Calculated properties

Mg2CdZnSe4 in P3m1, trigonal, Al substituting for Cd, 1 out of 4 / DFT (LDA) (remark: doubtful: it includes the strain energy of another functional's geometry) / substitution energy: 0.29 eV
chalcopyrite silver indium telluride, Rh substituting for Ag, 1 out of 10 / WC (remark: doubtful: it includes the strain energy of another functional's geometry) / substitution energy: 1.26 eV
Cd2Hg2SSe3 in Pm, monoclinic, Te substituting for S, 1 out of 4 / DFT-r2SCAN / substitution energy: 0.42 eV
Hf3Zr3FeBi2 in P31m, Na substituting for Zr, 1 in 9 / r2SCAN+SOC (remark: doubtful: it includes the strain energy of another functional's geometry) / substitution energy: 1.15 eV